Computed values

| formula | case | theory | remark | line energy of a shear domain wall in the Frenkel-Kontorova model [eV/nm] | FK-model line energy of a tensile stacking boundary [eV/nm] | tensile soliton width (Frenkel-Kontorova model) [nm] |
|---|---|---|---|---|---|---|
| 2L α-In2Se3 (tetrahedral sides inward, AcBbA/BcCaB → AcBbA/CaAbC sliding) | +1% in-plane biaxial strain, sites labeled bottom to top, uppercase for anions and lowercase for cations | optB86b-vdW | not checked against measurements; a layer's own planes slip at some shifts, so it may keep its form only by symmetry; sensitive to the choice of valence shells | 0.657 | 1.179 | 5.93 |
| 0°-aligned MoSe2 bilayer undergoing interlayer slip from AbA-BcB to AbA-CaC stacking | -1% in-plane biaxial strain, sites labeled bottom to top, uppercase for anions and lowercase for cations | r2SCAN+rVV10 | not checked against measurements | 0.876 | 1.409 | 6.84 |
| 0°-aligned MoS2 bilayer undergoing interlayer slip from AbA-BcB to AbA-CaC stacking | anion positions in capital letters, lowest atomic plane first | DFT-LDA | not checked against measurements | 1.103 | 1.775 | 5.66 |
| 0°-aligned WSe2 bilayer undergoing interlayer slip from AbA-BcB to AbA-CaC stacking | out-of-plane pressure of 8 GPa, stacking labeled bottom to top, anions in uppercase | optB86b-vdW | not checked against measurements; sensitive to the choice of valence shells | 1.875 | 2.930 | 3.21 |
| antiparallel-stacked PtSe2 bilayer (interlayer sliding, AbC AcB → AbC BaC) | out-of-plane pressure of 2 GPa, stacking labeled bottom to top, anions in uppercase | DFT-LDA | not checked against measurements | 1.272 | 2.115 | 3.32 |
| antiparallel-stacked SnSe2 bilayer (interlayer sliding, AbC AcB → AbC BaC) | anion positions in capital letters, lowest atomic plane first | DFT-LDA | not checked against measurements | 0.925 | 1.513 | 4.39 |
| a parallel bilayer of H-MoTe2 sliding from AbA BcB to AbA CaC stacking | under a vertical pressure of 0.5 GPa, sites lettered from the bottom, anions in capitals | r2SCAN+rVV10 | not checked against measurements | 0.926 | 1.491 | 5.29 |
| bilayer of MoSSe (Se-Mo-S from the bottom) on MoSSe (S-Mo-Se from the bottom) sliding from AbA BcB to AbA CaC stacking | anion positions in capital letters, lowest atomic plane first | optB86b-vdW | not checked against measurements; sensitive to the choice of valence shells | 0.881 | 1.415 | 6.50 |
| antiparallel-stacked ZrSe2 bilayer (interlayer sliding, AbC AcB → AbC BaC) | out-of-plane pressure of 8 GPa, stacking labeled bottom to top, anions in uppercase | rev-vdW-DF2 | not checked against measurements; sensitive to the choice of valence shells | 1.310 | 2.057 | 3.19 |
| antiparallel-stacked SnS2 bilayer (interlayer sliding, AbC AcB → AbC BaC) | out-of-plane pressure of 4 GPa, stacking labeled bottom to top, anions in uppercase | DFT-LDA | not checked against measurements | 1.387 | 2.250 | 3.08 |
| an antiparallel bilayer of HfSe2 sliding from AbC AcB to AbC BaC stacking | under a vertical pressure of 1 GPa, sites lettered from the bottom, anions in capitals | rev-vdW-DF2 | not checked against measurements; sensitive to the choice of valence shells | 0.779 | 1.218 | 5.74 |